DFT results

Zn3Mn2Sc4C3 (space group C2/c, no. 15) by r²SCAN => worst-axis ρ0λ 298 ×10⁻¹⁶ Ω m²
Zn3Cr (space group I4/mmm, no. 139) by r²SCAN => worst-axis ρ0λ 34.5 ×10⁻¹⁶ Ω m²
LaCo2B2C (space group I4/mmm) by r²SCAN => worst-axis ρ0λ 50.1 ×10⁻¹⁶ Ω m²
Sn4Au3ScSr2 (space group P-4m2, no. 115) by r²SCAN => worst-axis ρ0λ 105 ×10⁻¹⁶ Ω m²